Simulation summary

Calculations on Cu5Zn7 [C2/m] with DFT (r2SCAN) yield a formation energy from the elements of -0.07 eV per atom.
Calculations on YPd6Au6 [Immm] with DFT (r2SCAN) yield a formation energy from the elements of -0.29 eV per atom.
Calculations on Tl4InF5 [I4] with DFT (r2SCAN) yield a formation energy from the elements of -1.84 eV per atom.
Calculations on BaAg2U2S7 [I4/mmm] with r²SCAN+rVV10 yield a formation energy from the elements of -1.37 eV per atom.
With DFT (r2SCAN), we obtain for VCoNiAl [F-43m] a formation energy from the elements of -0.41 eV per atom.
With DFT (r2SCAN), we obtain for Y12Cr5C15 [P-62m] a formation energy from the elements of -0.42 eV per atom.
Calculations on C54 titanium disilicide [Fddd] with DFT (r2SCAN) yield a formation energy from the elements of -0.52 eV per atom. As measured, TiSi2 (Fddd) has a formation enthalpy of -42.9 kcal/mol, or -0.62 eV/atom (298 K).
Calculations on Rb2TlAgBr4 [Cmcm] with r²SCAN+rVV10 yield a formation energy from the elements of -1.29 eV per atom.
With DFT (r2SCAN), we obtain for Y4PtCu3 [Pmm2] a formation energy from the elements of -0.53 eV per atom.
With DFT (r2SCAN), we obtain for TiIr5 [Cmmm] a formation energy from the elements of -0.49 eV per atom.
Calculations on Zr2VCo2 [Immm] with DFT (r2SCAN) yield a formation energy from the elements of -0.19 eV per atom.
Calculations on TlCrO3 [Pnma] with r²SCAN+U yield a formation energy from the elements of -1.61 eV per atom.
With r²SCAN+rVV10, we obtain for MgI2·2H2O [C2/m] a formation energy from the elements of -1.18 eV per atom.
Calculations on BaLaAu4 [I-4m2] with DFT (r2SCAN) yield a formation energy from the elements of -0.77 eV per atom.
With r²SCAN+rVV10, we obtain for Tl2SrCuBr5 [Cmc2_1] a formation energy from the elements of -1.29 eV per atom.
With r²SCAN+rVV10, we obtain for Rb2Cu2VTe4 [C222] a formation energy from the elements of -0.66 eV per atom.
Calculations on Yb3BiRu4O14 [R-3m] with DFT (r2SCAN) yield a formation energy from the elements of -2.01 eV per atom.
Calculations on Pd5TeSe8 [Cm] with DFT (r2SCAN) yield a formation energy from the elements of -0.23 eV per atom.
With r²SCAN+rVV10, we obtain for K3In2As3 [Cmce] a formation energy from the elements of -0.59 eV per atom.
With DFT (r2SCAN), we obtain for Ni5CuSi3 [P6_3/mcm] a formation energy from the elements of -0.42 eV per atom.
Calculations on LaMnSb3 [Pbcm] with r²SCAN+rVV10 yield a formation energy from the elements of -0.71 eV per atom.
Calculations on RbCeCl5 [C2/c] with r²SCAN+rVV10 yield a formation energy from the elements of -2.29 eV per atom.
With r²SCAN+rVV10, we obtain for Bi3SbS6 [Cmc2_1] a formation energy from the elements of -0.33 eV per atom.
Calculations on ZrTiCo2 [P4/mmm] with DFT (r2SCAN) yield a formation energy from the elements of -0.33 eV per atom.
Calculations on TaNb2Ge [I-4] with DFT (r2SCAN) yield a formation energy from the elements of -0.34 eV per atom.
With DFT (r2SCAN), we obtain for CrRhPdPt [P4mm] a formation energy from the elements of -0.22 eV per atom.
Calculations on Pd6Pt5In [Cmmm] with DFT (r2SCAN) yield a formation energy from the elements of -0.18 eV per atom.
With DFT (r2SCAN), we obtain for BaMg9Al3 [C2/m] a formation energy from the elements of -0.08 eV per atom.
With DFT (r2SCAN), we obtain for YSc3Se6 [P21/m] a formation energy from the elements of -1.99 eV per atom.
Calculations on Cu2AuGa [I-4m2] with DFT (r2SCAN) yield a formation energy from the elements of -0.10 eV per atom.
Calculations on ZnMnHfS4 [Imma] with DFT (r2SCAN) yield a formation energy from the elements of -1.32 eV per atom.
With DFT (r2SCAN), we obtain for LaPdGeSi [Cmcm] a formation energy from the elements of -0.92 eV per atom.